When RuO$_{4}$ on H-precovered Ru(0001) (11.8 H/nm²) (1.02 nm² cell) is calculated with rev-vdW-DF2 (remark: this method missed its lab check on clean surfaces; it may split as it lands), the adsorbate binding energy (negative = attractive) is -3.41 eV.

We ran r2SCAN meta-GGA on the vacancy–hydrogen complex (Vac$_{O}$–H$_{i}$) in α-quartz SiO$_{2}$ (charge -1, C1 symmetry, local vibrational mode: the highest of 2, mainly a stretch of Si-H) and found that its harmonic frequency shift on replacing the defect's hydrogen with deuterium is -557.3 cm⁻¹, its ν(H)/ν(D) (harmonic, H → D at the defect) is 1.392 and its Δω$_{harm}$ (²⁸Si→³⁰Si, one Si at 1.53 Å from defect H) is -1.5 cm⁻¹.

When thermal ALD of IrSi on Si-terminated IrSi(011) (axes b < a < c) from Ir(EtCp)(cod), then Si3H8 (doses: 10 Pa for 2 s then 100 Pa for 10 s, with 5 s purges, cod: 1,5-cyclooctadiene) is calculated with a mean-field microkinetic model on r²SCAN+rVV10//rev-vdW-DF2 (worse than guessing on published processes) (remark: this model missed its lab check; growth from the precursor alone may be false; the model has no sink for the precursor's carbon, so any that stays limits growth; no growth of IrSi, with solid SiC favoured; that may be false, as this functional puts deposition too far uphill), the net growth per cycle (GPC) of Ir at 200 °C is 0.00 atoms/nm² and the net growth per cycle (GPC) of Si at 200 °C is 0.00 atoms/nm².

When thermal ALD of Ir on Ir(111) from IrF6, then HCOOH (doses: 10 Pa for 2 s then 100 Pa for 10 s, with 5 s purges) is calculated with a mean-field microkinetic model on optB88-vdW//rev-vdW-DF2 (worse than guessing on published processes) (remark: this model missed its lab check; no growth of Ir; that may be false, as this functional puts deposition too far uphill), the net growth per cycle (GPC) of Ir at 100 °C is 0.00 atoms/nm², the net growth per cycle (GPC) of Ir at 200 °C is 0.00 atoms/nm², the net growth per cycle (GPC) of Ir at 300 °C is 0.00 atoms/nm² and the net growth per cycle (GPC) of Ir at 400 °C is 0.029 atoms/nm².

We ran binary-encounter-Bethe (BEB) theory on Hartree-Fock orbitals with an ωB97M-V threshold on gaseous SeEtCl (name: chloro(ethyl)selenium) (remark: not checked against measurements) and found that its Maxwellian EII rate coefficient at kT_e = 2 eV is 4.6e-16 m³/s, its Maxwellian EII rate coefficient at kT_e = 3 eV is 3.2e-15 m³/s, its Maxwellian EII rate coefficient at kT_e = 5 eV is 1.9e-14 m³/s and its Maxwellian EII rate coefficient at kT_e = 10 eV is 9.4e-14 m³/s.

We ran r²SCAN+rVV10 on perovskite-type BaTiO$_{3}$ ((001) film at +1% biaxial strain, space group Amm2) (remark: not checked against measurements) and found that its mean barium–ligand distance is 2.834 angstrom, its minimum bond length around Ba is 2.762 angstrom, its Ba effective coordination number is 11.9, its maximum displacement of barium atoms from their ideal sites is 0.11 angstrom, its mean titanium–ligand distance is 1.949 angstrom and its minimum bond length around Ti is 1.857 angstrom.

When CH$_{2}$CCH$_{2}$/RhSi(011) (MnP-type, Si-terminated, axes b < a < c) is calculated with optB88-vdW//rev-vdW-DF2 (remark: the same calculation in rev-vdW-DF2 missed its lab check), the adsorbate binding energy (negative = attractive) is -1.79 eV and the ΔE$_{form}$ (ref. CH$_{4}$(g) and H$_{2}$(g)) is 2.85 eV.

We ran DFT (PBEsol) on the band of the bend of OH bonded to two Hf (the lower in wavenumber of 2 such; one mode per cell) at the reacting site before the step O-H* + ZnEt2 → O-ZnEt* + C2H6 on hydroxylated monoclinic HfO2(-111), with 2.3 terminal OH and 2.3 bridging OH per nm² (1.3 nm² cell) (remark: not checked against measurements) and found that its integrated IR absorption intensity per cell, polarised along the surface normal is 25 km/mol.

When tetragonal Hf$_{0.5}$Zr$_{0.5}$O$_{2}$ in P42/nmc with Gd at 12.5% and Ge at 6.25% of the cation sites and O vacancies at 3.12% of the O sites for charge neutrality (stress-free, one quasi-random Hf13Zr13Gd4Ge2O62 cell) is calculated with r²SCAN+rVV10 (remark: the tetragonal cell is distorted, and is tetragonal only on average), the calculated density is 8.114 g/cm3 and the effective phonon frequency of the polar modes is 228 cm⁻¹.

When one impact of a neutral 50 eV Ar atom on Si(100)-(2×1), with one Cl on each dimer atom (incident at 55° from the normal, on a line that passes 1.76 Å from Cl 1.9 Å above the top and 0.50 Å from Cl 1.9 Å above the top, slab at 0 K, depths below the host's highest atom, negative above it) is calculated with r²SCAN molecular dynamics (remark: one trajectory, not a mean), the instantaneous slab kinetic energy (t = 0.8 fs) is 0.00 eV, the instantaneous slab kinetic energy (t = 5 fs) is 0.00 eV, the instantaneous slab kinetic energy (t = 9.2 fs) is 0.00 eV, the instantaneous slab kinetic energy (t = 13.4 fs) is 0.06 eV, the instantaneous slab kinetic energy (t = 17.8 fs) is 0.51 eV and the instantaneous slab kinetic energy (t = 22.2 fs) is 1.66 eV.

When antisite nitrogen on the silicon sublattice (N$_{Si}$) in β-Si$_{3}$N$_{4}$ (P6$_{3}$/m) (net spin 1 μB at charge -2 and 0 μB at charge -3) is calculated with HISS + one-dimensional multiphonon theory with HSE06 coupling (remark: the repulsion is overstated; such values missed their lab check badly, and real capture can be far faster), the direct multiphonon electron capture cross-section at room temperature, charge state -2 is 1e-19 cm².

When the gas-phase dissociation Si(NMe2) → Si + NMe2 is calculated with r²SCAN-D4//ωB97X-D3(BJ) (remark: not checked against measurements), the bond dissociation energy at 0 K is 3.80 eV.

We ran B2GP-PLYP-D3(BJ)//ωB97X-D3(BJ) on the gas-phase ion-pair formation e⁻ + SnCl4(NMe3) → SnCl3(NMe3)⁺ + Cl⁻ + e⁻ (remark: not checked against measurements) and found that its thermodynamic energy threshold E$_{thr}$ at 0 K is 6.28 eV.

When a SiI$_{3}$OCH(CH$_{3}$)$_{2}$ surface species on C54-TiSi$_{2}$(131) with Si and Ti in the outermost layer (axis lengths a < b < c) is calculated with detailed balance with unit sticking on rev-vdW-DF2 (remark: this method missed its lab check on binding energies; an adsorbate has partly split; some starts fell apart, so it may be short-lived), the log10 of the rate constant for desorption in s⁻¹ at 200 °C is -12.3, the log10 of the rate constant for desorption in s⁻¹ at 300 °C is -7.0 and the log10 of the rate constant for desorption in s⁻¹ at 400 °C is -3.3.

When the gas-phase reaction Cu(Me-amd) → Cu + Me-amd (Me-amd: N,N'-dimethylacetamidinato) is calculated with r²SCAN-D4//PBE0-D3(BJ) (remark: not checked against measurements), the bond strength as the dissociation enthalpy at T = 298 K is 248.1 kJ/mol.

When the aqueous cleavage of the Sc-N bond of Sc(OH)2(H2O)-NHSc(OH)2(H2O) (a cluster model of ScN) by H2O2 (keeping its O-O bond) (3 further explicit waters, etchant at 1 mol/L, a path on which the metal first binds the new group) is calculated with r²SCAN-D4/SMD//B3LYP-D4 (remark: this method missed its lab check; the metal has fewer neighbors than in many solids, so may react far more easily than its film; the metal may hold too few waters; ωB97M-V's barriers on metals are below measured ones; forms with a further bridge, which can be much lower, were left out), the ΔG‡ at 25 °C (maximum rise in G from the reactants or any prior minimum) is 53.7 kJ/mol and the base-10 logarithm of the per-bond Eyring rate in s⁻¹ at 25 °C and an etchant concentration of 1 mol L⁻¹ is 3.4.